Computed values

At the GGA-PBEsol level, Au substituting for Pd in Cs2PdSb2 (space group C2/c) (1 in 6) (remark: doubtful) shows a net spin moment of the cell of 0.236 μB and a largest spin moment on one atom of 0.015 μB.
According to GGA-PBEsol, substitutional silver on the cadmium site in MgCdZn2O4 (magnesium cadmium zinc oxide) (space group P2/m, #10) (on 1 of 4 sublattice sites) (remark: doubtful) has a net spin moment of the cell of 0.314 μB and a largest spin moment on one atom of 0.093 μB.
At the optB88-vdW level, substitutional phosphorus on the oxygen site (site 7 of 7) in CsHS2O7 (space group P-1, #2) (on 1 of 28 sublattice sites) shows a net spin moment of the cell of 1.001 μB and a largest spin moment on one atom of 0.392 μB.
According to GGA-PBEsol, substitutional germanium on the boron site in Mg3BN3 (space group P63/mmc, #194) (doped with 16.7% germanium) has a net spin moment of the cell of 1 μB and a largest spin moment on one atom of 0.179 μB.
According to HSEsol, substitutional antimony on the selenium site (next to 1 Sn and 2 V) in VSnS2Se2 (space group Cm, #8) (on 1 of 12 sublattice sites) has a net spin moment of the cell of 9.327 μB and a largest spin moment on one atom of 1.827 μB.
According to vdW-DF-C09, substitutional phosphorus on the carbon site (site 6 of 8) in TiSi7C8 (space group Cm, #8) (on 1 of 16 sublattice sites) (remark: doubtful: the moment doesn't fit the electron count, so bands are partly filled on this k-mesh) has a net spin moment of the cell of 0.846 μB and a largest spin moment on one atom of 0.348 μB.
At the HISS level, substitutional cobalt on the palladium site in RuPt6Pd intermetallic (space group P4/mmm, #123) (on 1 of 4 sublattice sites) (remark: doubtful) shows a net spin moment of the cell of 11.79 μB.
According to r²SCAN, substitutional nickel on the cobalt site in Ca2CoCuN2 (calcium cobalt copper nitride) (space group Pmmm, #47) (on 1 of 4 sublattice sites) has a net spin moment of the cell of 1 μB and a largest spin moment on one atom of 1.442 μB.
According to r²SCAN, substitutional cobalt on the titanium site in karrooite (MgTi2O5) (on 1 of 12 sublattice sites) (remark: doubtful) has a net spin moment of the cell of 5 μB and a largest spin moment on one atom of 3.155 μB.
According to SCAN+rVV10, Sc substituting for Sr in Sr2ZnWO6 (space group I4/m) (1 in 6) has a net spin moment of the cell of 1.001 μB and a largest spin moment on one atom of 0.308 μB.
At the r²SCAN level, Si substituting for Tl in Cs2NaTlF6 (space group Fm-3m) (1 in 4) (remark: doubtful: the k-mesh, or the interpolation on it, may be too coarse) shows a net spin moment of the cell of 0.476 μB and a largest spin moment on one atom of 0.041 μB.
According to r²SCAN, substitutional chromium on the silicon site in wurtz-stannite Cu2HgSiS4 (on 1 of 4 sublattice sites) has a net spin moment of the cell of 2 μB and a largest spin moment on one atom of 2.222 μB.
At the r²SCAN level, substitutional aluminum on the zinc site in La2ZnPtO6 (lanthanum zinc platinum oxide) (space group C2/m, #12) (on 1 of 4 sublattice sites) shows a net spin moment of the cell of 1 μB and a largest spin moment on one atom of 0.289 μB.
According to PBEsol+U, B substituting for Ge in Ni2GeO4 (space group Fd-3m) (1 in 4) has a net spin moment of the cell of 15 μB and a largest spin moment on one atom of 1.766 μB.
According to vdW-DF-C09, Ta substituting for Ru in Sr3CoRuO6 (space group R-3c) (1 in 4) has a net spin moment of the cell of 17 μB and a largest spin moment on one atom of 2.529 μB.
According to r²SCAN+D3(BJ)-ATM, a neutral Sc vacancy in Sc2Al3N5 (space group Imm2) (50-atom cell) has a net spin moment of the cell of 3 μB and a largest spin moment on one atom of 0.636 μB.
At the GGA-PBEsol level, substitutional zinc on the copper site in Ni3Cu intermetallic (space group C2/m, #12) (on 1 of 9 sublattice sites) (remark: doubtful) shows a net spin moment of the cell of 14.07 μB.
According to BEEF-vdW, substitutional lanthanum on the tantalum site in M-type GdTaO4 (space group C2/c, #15) (on 1 of 4 sublattice sites) has a net spin moment of the cell of 26 μB and a largest spin moment on one atom of 6.750 μB.
According to r²SCAN, substitutional scandium on the barium site (20-fold site) in beta-K2SO4-type Ba2SiO4 (on 1 of 8 sublattice sites) has a net spin moment of the cell of 0.999 μB.
According to GGA-PBEsol, Ag substituting for Hg in Mg3HgZn2Te6 (space group P3m1) (1 in 4) (remark: doubtful: the moment doesn't fit the electron count, so bands are partly filled on this k-mesh) has a net spin moment of the cell of 0.555 μB and a largest spin moment on one atom of 0.076 μB.
At the r²SCAN level, substitutional selenium on the bromine site (3-fold site) in Rb2PoBr6 (space group I4/m, #87) (on 1 of 24 sublattice sites) shows a net spin moment of the cell of 1 μB and a largest spin moment on one atom of 0.666 μB.
At the HLE17 level, substitutional vanadium on the silicon site in beta-cristobalite SiO2 (space group I-42d, #122) (on 1 of 16 sublattice sites) shows a net spin moment of the cell of 1 μB and a largest spin moment on one atom of 1.018 μB.
According to DFT-LDA, Ti substituting for Ag in chalcopyrite AgAlS2 (space group I-42d) (1 in 10) has a net spin moment of the cell of 2.926 μB and a largest spin moment on one atom of 1.984 μB.
At the GGA-PBEsol level, substitutional indium on the niobium site in monoclinic AlNbO4 (on 1 of 6 sublattice sites) shows a net spin moment of the cell of 2 μB and a largest spin moment on one atom of 0.768 μB.
At the TM level, a neutral P vacancy (next to 2 Os and 2 P) in α-OsP4 (space group P21/c) (30-atom cell) shows a net spin moment of the cell of 0.917 μB and a largest spin moment on one atom of 0.129 μB.
At the GGA-PBEsol level, a neutral vacant nitrogen site (site 3 of 3) in Ga5AlN5As (space group P3, #143) (36-atom host supercell) shows a net spin moment of the cell of 0.926 μB and a largest spin moment on one atom of 0.105 μB.
According to PBEsol+SOC, substitutional chlorine on the selenium site in UOSe (space group P4/nmm, #129) (doped with 25% chlorine) has a net spin moment of the cell of 7.189 μB, a largest spin moment on one atom of 1.783 μB and a largest orbital moment on one atom, in size of 2.108 μB.
According to r²SCAN+D3(BJ), substitutional oxygen on the hydrogen site (12-fold site) in Ba2H3Br (space group P-3m1, #164) (doped with 8.33% oxygen) (remark: doubtful: the moment doesn't fit the electron count, so bands are partly filled on this k-mesh) has a net spin moment of the cell of 0.556 μB and a largest spin moment on one atom of 0.095 μB.
According to AM05, substitutional tungsten on the arsenic site in H6AsNO4 (space group I-42d, #122) (on 1 of 4 sublattice sites) (remark: doubtful: a missing or small moment may come from starting with too little spin, or none) has a net spin moment of the cell of 0.000 μB.
At the GGA-PBEsol level, a neutral vacant chlorine site (site 1 of 2) in Li2AgBiCl6 (lithium silver bismuth chloride) (space group R3, #146) (30-atom host supercell) shows a net spin moment of the cell of 1 μB and a largest spin moment on one atom of 0.333 μB.
According to AM05, substitutional tin on the phosphorus site (next to 4 Al) in In2Al5P3As4 (space group R3m, #160) (on 1 of 9 sublattice sites) has a net spin moment of the cell of 1 μB and a largest spin moment on one atom of 0.250 μB.
According to r²SCAN, substitutional rubidium on the barium site (site 2 of 3) in Ba5Hf4S13 (barium hafnium sulfide) (space group I4/mmm, #139) (on 1 of 10 sublattice sites) (remark: doubtful: the moment doesn't fit the electron count, so bands are partly filled on this k-mesh) has a net spin moment of the cell of 0.555 μB and a largest spin moment on one atom of 0.058 μB.